Ga₄Se₃S [Cm] by rev-vdW-DF2 -> ΔH_mix relative to GaSe (P63/mmc) and GaS (P63/mmc) 5.664 meV/atom